Computed values

crystal	symmetry	method	largest instantaneous local moment along one axis by DMFT [μB]	paramagnet's largest lasting local moment along one axis by DMFT [μB]	gap of the paramagnet by DMFT [eV]
Ni$_2$ZrO$_4$	Fd$\bar{3}$m	PBEsol+DMFT at 600 K, paramagnetic	1.91	1.87	4.84
pyrochlore Y$_2$V$_2$O$_7$	-	PBEsol+DMFT at 600 K, paramagnetic	1.52	0.99	0.5